Compound, Symmetry, Theory, Result
Cu5Mn2O10, P-1, r2SCAN+U, electron effective mass along a direction 16° from the reciprocal axis c* 3.5 mₑ; electron eff. mass (25° off the (100) normal) 14 mₑ; me* at 3° from b 21 mₑ
Y2AgGa3, #69, r2SCAN meta-GGA, hyperbolic spectral bandwidth Δ(ħω) 0.00 eV; mean imaginary dielectric constant ε₂ due to interband transitions at wavelengths of 800 to 2500 nm 24